Simulation summary

| crystal | symmetry | theory | remark | mixing energy relative to SiC and SiGe in the F-43m structure [meV/atom] |
|---|---|---|---|---|
| Si2GeC | P-4m2 | PW91 | doubtful: it includes the strain energy of another functional's geometry | 428.0 |
| Si$_4$GeC$_3$ | P-43m | PW91 | doubtful: it includes the strain energy of another functional's geometry | 403.4 |